Pt-Cu-Al compound PtCuAl (No. 164) by DFT-r2SCAN -> magnetization M 0.00 Bohr magnetons per atom
Cs2KGdCl6 (cesium potassium gadolinium chloride) (No. 14) by DFT-PBE -> magnetization M 0.70 Bohr magnetons per atom